Simulation summary

Pt$_2$In (I4/mmm), at 15 GPa by r2SCAN+SOC -> near-Fermi-level density of states (DOS, window half-width ≈ 0.2 eV) 0.374 states/eV per atom, Fermi velocity averaged over the Fermi surface 7.620 10⁵ m/s, H − H(P63/mmc) 49.81 meV/atom
TiNb$_2$ (Cmcm), -1% biaxial strain in the (100) plane by SevenNet-l3i5 (machine-learned potential) -> elastic strain energy 1.174 meV/atom, mean biaxial stress (tension positive) -1.062 GPa
Zr$_2$MnIr$_2$CuAl$_2$ (Fmm2), +1.5% biaxial strain in the (100) plane by MACE-MPA-0 (machine-learned potential) -> average volume per atom 16 Å3/atom
Sr$_2$Au$_6$Sn (Fm-3m) by MS1 -> average volume per atom 23 Å3/atom
Mo$_2$NiAs (P2$_1$/m), on the lattice of Ta2NiAs by DFT-r2SCAN -> mean NN distance 2.415 Å, mean distance between the Mo site and its first-shell neighbors 2.746 Å
FePt$_7$Si$_2$ (I4/mmm) by MACE-MPA-0 (machine-learned potential) -> polycrystalline shear modulus in the Voigt-Reuss-Hill approximation 71.30 GPa, E$_{VRH}$ 192.6 GPa, elastic modulus C$_{11}$ 298.4 GPa, elastic modulus C$_{12}$ 185.6 GPa, elastic modulus C$_{13}$ 169.6 GPa, elastic modulus C$_{33}$ 293.4 GPa
GeI$_3$ (R-3), at 8 GPa by HSE06+D3 -> calculated direct band gap 2.429 eV
SrLaCu$_2$Ge$_{12}$ (I4/mmm) by DFT-r2SCAN -> theoretical density 6.186 g/cm^3, mean NN distance 2.596 Å, lattice parameter a 7.028 Å, cell parameter along the c axis 13.32 Å, mean bond length between the Ge site and its 5 nearest neighbours 2.633 Å